Simulation summary

Crystal, Symmetry, Functional, Result
orthorhombic Cu6ZnAl5, "Immm, No. 71", r²SCAN, volume 12.8 Å³/atom
Nb10Ge6N, P-31m, r²SCAN, absorption of a small sphere in water (400 to 700 nm) 14 μm²/μm³; absorption of a small sphere in water (700 to 1350 nm) 4.5 μm²/μm³